Computed values

ferroelectric orthorhombic hafnia, W at the Hf position (W_Hf), charge +1, spin 1/2, about C1 symmetry, nucleus: Hf with 7 O at 2.03 to 2.26 Å, 3.48 Å from the atom with the most spin | r2SCAN on HSE06 geometries (remark: the electron may be partly the host's own) | local spin population from Voronoi analysis: 0.003 electrons